First-principles data

trigonal intermetallic Cu2SnBi in P3m1, No. 156; DFT-PBEsol; volume per atom 19.6 A^3/atom
hexagonal Ti4GeC2P in P-6m2, No. 187, +1% strain along the [11-20] axis, no transverse cell relaxation; DFT-PBEsol; D(E) averaged from about 0.2 eV below to about 0.2 eV above EF 0.387 states/eV per atom; E_strained − E_unstrained 1.186 meV/atom; σ (uniaxial, tension positive) 3.057 GPa
Ti4PtNiAl6 in Imm2, -0.5% biaxial strain in the (001) plane; vdW-DF-cx; D(E) averaged from about 0.4 eV below to about 0.4 eV above EF 0.701 states/eV per atom
trigonal intermetallic Ni3CuAl2 in P3m1, No. 156; MACE-MPA-0 (machine-learned potential); volume per atom 12.2 A^3/atom
monoclinic NiRuGe2 (nickel ruthenium germanide) in P21/m, No. 11; DFT-PBEsol; volume per atom 13.5 A^3/atom
UCdO4 in R-3m, +4.5% biaxial strain in the (0001) plane, other dimensions held; DFT-PBEsol; reciprocal of the direction-averaged inverse hole effective mass 1.843 m_e; E_strained − E_unstrained 53.34 meV/atom; mean in-plane stress σ∥ (positive = tensile) 13.34 GPa
tetragonal LiGa3As2Se2 in P-4m2, No. 115; DFT-r2SCAN; compression modulus 52 GPa
cubic caesium tantalate; r2SCAN0; computed smallest direct gap 4.056 eV